DFT results

When Ge$_{2}$ZrTiO$_{6}$ (space group #99) is calculated with LDA, the density is 5.066 g/cm^3, the average nearest-neighbour interatomic distance is 1.968 angstrom, the a-axis length is 3.826 angstrom, the c lattice constant is 8.518 angstrom and the ⟨d$_{NN}$⟩ (Ge site, 4-fold coordination) is 2.222 angstrom.
When InGaO$_{3}$ (space group #148) (under uniaxial strain of -2.4% in the [1-100] direction) is calculated with PBEsol, the CBM effective mass is 0.17 m_e.
We ran PET-OMAD-S (machine-learned potential) on cubic BiInK2I6 (space group Fm-3m) and found that its volume per atom is 46.4 Å^3/atom.
We ran PBE on AlSc$_{2}$Ga$_{3}$N$_{6}$ (space group #156) (under uniaxial strain of +2% in the [0001] direction) and found that its hole effective mass (harmonic mean over directions) is 0.821 m_e.
We ran r2SCAN on InAl2GaAs3Sb (space group P1) and found that its a-axis length is 7.235 angstrom, its unit-cell parameter b is 8.340 angstrom, its c lattice constant is 8.348 angstrom, its density is 4.721 g/cm^3 and its average nearest-neighbour interatomic distance is 2.499 angstrom.
We ran TPSS on BaRu$_{2}$As$_{2}$ (space group #139) (external pressure of 20 GPa) and found that its volume per atom is 17.7 Å^3/atom.
When rutile GeO2 (space group P42/mnm) (-0.8% uniaxial strain along [100]) is calculated with GLLB-SC, the CBM effective mass is 0.26 m_e.
We ran LDA+U on Cd4MgTe5 (space group Imm2) and found that its calculated band gap is 0.70 eV.